Calculated properties

H adatom on the Mo(321) surface with an initial SiCl areal density of 5.4 nm⁻², surface cell area 1.11 nm² by rev-vdW-DF2 (remark: an adsorbed state may be short-lived; the layer is metastable) -> shortest bond from adsorbate H to surface Mo 1.92 Å